Calculated properties

| formula | case | theory | remark | result |
|---|---|---|---|---|
| w-aluminum nitride | N monovacancy complexed with Ca replacing Al, net spin 1 μB at charge -1 and 0 μB at charge -2 | HSE06 | such values missed their lab check | emission FWHM at 0 K for hole capture in charge state -2 0.53 eV |
| 4H-silicon carbide | antisite Si on the C sublattice complexed with Al replacing Si, on the quasi-cubic site of C and the quasi-cubic site of Si, net spin 0 μB at charge +1 and 1 μB at charge 0 | HISS | such values missed their lab check | PL band width W(0 K) for electron capture by the +1 state 0.39 eV |